Simulation summary

Q: What does r2SCAN give for MgZrTi2 (P4mm)?
A: The elastic shear modulus is 43.1 GPa, the Young's modulus is 109 GPa, the Poisson ratio (ν) is 0.27, the calculated density is 4.39 g cm⁻³, the inverse volume compressibility is 78.7 GPa and the AU is 1.0.

Q: What does r2SCAN give for Hf₃TiN₂ (#38)?
A: The ΔEf is -1.35 eV per atom.

Task: estimate the HSE06 result for BaSnSb₂ (#140).
Answer: theoretical band gap with SOC 0.00 eV

Q: What does r²SCAN+U give for LiCaCrF₆ (#149)?
A: The effective density of states in the valence band at room temperature is 2.5e+21 cm^-3, the splitting between the top valence band and the next same-spin band is 0.00 eV and the E_VBM − E_VBM(opposite spin) is 2.33 eV.

Task: estimate the r2SCAN result for Ti₂NiIrCu₂Ga₂ (#115).
Answer: unscreened plasma frequency 3.25 eV, rms band velocity at the Fermi level 2.98 ×10⁵ m/s, ρ0λ product 14.4 ×10⁻¹⁶ Ω m², ħω_p,min 3.13 eV, maximum plasma energy ħω_p 3.47 eV and resistivity scaling figure of merit ρλ for the best axis 13.1 ×10⁻¹⁶ Ω m²

Task: estimate the r²SCAN+rVV10 result for Cs₃IF₂ (#71).
Answer: hole effective mass along [100] 1.1 m_0 and hole effective mass along [010] 2.8 m_0

Q: What does r²SCAN + SOC give for Cs₂Rb₂KCuSb₂ (#166)?
A: The spin splitting of the valence band is 0.00 meV, the valence-band spin-splitting coefficient α is 0.00 eV Å, the energy separation of the spin-split conduction bands is 0.00 meV and the conduction-band spin-splitting coefficient α is 0.00 eV Å.

Task: estimate the r2SCAN result for PuNiAs (#194).
Answer: imaginary part of the dielectric constant due to interband transitions at 3 eV 11 and imaginary part of the dielectric constant due to interband transitions at 5 eV 8.2

Task: estimate the r2SCAN result for BaIr₂PdGa₄ (#166).
Answer: number of 4s electrons per gallium atom in filled states 1.2, band center ε_4s − EF of occupied Ga states -6.77 eV, number of 4p electrons per gallium atom in filled states 2.2 and band center ε_4p − EF of occupied Ga states -3.71 eV

Q: What does r2SCAN give for Ti8Co2Bi (C2/m)?
A: The D(EF) with spin-orbit interaction is 0.81 per eV per atom.

Q: What does r2SCAN give for TaWMn₄ (#216)?
A: The number of 5d electrons per tantalum atom in filled states is 4.1, the band center ε_5d − EF of occupied Ta states is -2.52 eV, the number of 5d electrons per tungsten atom in filled states is 5.1, the band center ε_5d − EF of occupied W states is -2.52 eV, the number of 3d electrons per manganese atom in filled states is 5.8 and the band center ε_3d − EF of occupied Mn states is -2.32 eV.

Q: What does r²SCAN+rVV10 give for Pb₃CdI₂Cl₆ (#12)?
A: The number of 6s electrons per lead atom in filled states is 2.0, the centre of gravity of the occupied Pb 6s states with respect to the top of the valence band is -6.57 eV, the number of 6p electrons per lead atom in filled states is 1.4, the number of 4d electrons per cadmium atom in filled states is 10, the centre of gravity of the occupied Cd 4d states with respect to the top of the valence band is -7.55 eV and the number of 5p electrons per iodine atom in filled states is 5.2.

Task: estimate the r²SCAN+U result for CoAsO₄ (#109).
Answer: first-order pressure coefficient of the electronic gap 20.3 meV/GPa, theoretical volume deformation potential of the band gap aV -4.91 eV, theoretical V(∂Eg^dir/∂V) -3.44 eV and inverse volume compressibility 242 GPa

Q: What does r2SCAN give for Ti5WIr4 (P4/mmm)?
A: The shortest Ti–Ir bond length is 2.65 Å and the shortest Ti–W bond length is 2.69 Å.

Task: estimate the r2SCAN result for YNi₂Al (#51).
Answer: density of states at the Fermi level 0.52 per eV per atom

Q: What does r²SCAN+rVV10 give for CsRbSnTe₂Se (#12)?
A: The theoretical band gap is 1.11 eV.

Q: What does r²SCAN+U give for Cs₂KCeF₆ (#225)?
A: The shortest Ce–F bond length is 2.29 Å, the shortest K–F bond length is 2.54 Å and the shortest Cs–F bond length is 3.42 Å.

Task: estimate the r²SCAN+U+rVV10 shifted to the HSE06 gap result for (VO)₂(SeO₃)₂·5H₂O (#15).
Answer: optical absorption edge at 1 μm⁻¹ (direct transitions only) 4.06 eV, theoretical absorption onset relative to the band gap 0.26 eV, optical absorption edge at 10 μm⁻¹ (direct transitions only) 5.76 eV, α_direct at λ = 589 nm 0.00 per μm and limiting efficiency of a 0.5-micrometre-thick solar cell based on the direct absorption spectrum 0.1 %

Q: What does r2SCAN give for Pd₃Ag₄Bi (#139)?
A: The 450 nm reflectance is 57 %, the 550 nm reflectance is 61 %, the 633 nm reflectance is 65 % and the 650 nm reflectance is 66 %.

Task: estimate the r2SCAN result for Na₃CeY₂S₆ (#12).
Answer: ΔEf -2.12 eV per atom

Q: What does r²SCAN+rVV10 give for Tl₂PbNpCl₈ (#10)?
A: The volume per atom is 31.4 Å3/atom.

Task: estimate the r2SCAN result for ScAlSi (#62).
Answer: Al NQCC (absolute value) 3.54 MHz, highest-frequency Al NQR line 0.992 MHz, principal EFG component Vzz at the Si site 2.79 ×10²¹ V/m² and ηQ(Si) 0.20

Q: What does r2SCAN give for YSc₃Zr₂ (#63)?
A: The mean atoms-in-molecules (AIM) charge on Sc is 0.64 e and the mean atoms-in-molecules (AIM) charge on Zr is -1.11 e.

Q: What does r²SCAN shifted to the HSE06 gap give for CaMgZnF₆ (#163)?
A: The long-wavelength refractive index is 1.42, the optical dielectric constant is 2.02, the real part of the complex refractive index at 589 nm is 1.43, the long-wavelength refractive-index anisotropy is 0.010, the birefringence Δn at 589 nm is 0.010 and the Abbe number Vd is 110.